Computed values

According to HSE12s, monoclinic SrVP<sub>2</sub>O<sub>8</sub> (#12) has a largest local magnetic moment (spin contribution) of 0.850 μ_B.
At the HSE06 hybrid DFT level, orthorhombic Si<sub>4</sub>GeSn<sub>3</sub> (#35) shows a lowest q = 0 optical phonon frequency ν<sub>opt</sub> (minus sign if imaginary) of 63.38 cm⁻¹.
At the RS-DDH level, tetragonal RbKTe (#129) shows a calculated smallest direct gap of 3.278 eV.
At the r2SCAN meta-GGA level, rhombohedral PdMnO<sub>2</sub> (#166) (using the PdCoO<sub>2</sub> cell parameters) shows a density of electronic states g(E) within roughly 0.2 eV on either side of the Fermi level of 0.504 states/eV per atom, a Fermi-surface average of v<sub>F</sub> of 2.703 10⁵ m/s, a spin polarisation near the Fermi level of 20.34 % and a largest local magnetic moment (spin contribution) of 2.870 μ_B.
At the PET-OMAD-S (machine-learned potential) level, tetragonal NaLiTe (#129) (remark: without LO-TO splitting) shows a highest Γ-point phonon frequency of 354 cm⁻¹.
At the PET-OMAD-S (machine-learned potential) level, monoclinic MgAu<sub>2</sub>Al (#8) shows a G<sub>Hill</sub> of 29.41 GPa, a Young's modulus (Voigt–Reuss–Hill average) of 80.48 GPa, a Poisson's ratio (Voigt–Reuss–Hill average) of 0.368, an isotropic aggregate V<sub>P</sub> of 3.573 km/s, a v<sub>t</sub> (polycrystal) of 1.633 km/s and a Debye temperature derived from elastic moduli of 214.1 K.
At the MACE-MPA-0 (machine-learned potential) level, rhombohedral Na<sub>2</sub>HfSO<sub>6</sub> (#148) shows a second-order elastic constant C<sub>44</sub> of 84.47 GPa, a Poisson's ratio (Voigt–Reuss–Hill average) of 0.288, an isotropic aggregate V<sub>P</sub> of 7.163 km/s, a v<sub>t</sub> (polycrystal) of 3.910 km/s and a Debye temperature derived from elastic moduli of 593.5 K.
According to WC, La2AgSi3 (P-6m2) has a density of electronic states g(E) within roughly 0.2 eV on either side of the Fermi level of 0.593 states/eV per atom.
At the HSE12 level, CdSe (Fm-3m) (+1% biaxial strain in the (001) plane) (remark: doubtful) shows a calculated smallest direct gap of 2.178 eV. Experiment gives unstrained CdSe (P63mc) a band gap of 1.8 eV (0 K).
At the r2SCAN meta-GGA level, orthorhombic hafnium(IV) oxide (HfO<sub>2</sub>) (#62) (remark: doubtful: two programs disagree under PBEsol) shows a lattice parameter a of 10.52 angstrom.
According to HISS+SOC, TiTaPd2Si2 (Amm2) has a calculated E<sub>g</sub> of 0.00 eV.
According to r2SCAN meta-GGA, Mo2GaC (R3m) has an ab-plane electron-phonon resistivity at 300 K of 14.48 μΩ·cm, a phonon-limited electrical resistivity ρ<sub>c</sub> at 300 K of 42.77 μΩ·cm, an e-ph coupling constant of 0.430 and an electron mean free path λ (300 K) of 6.363 nm.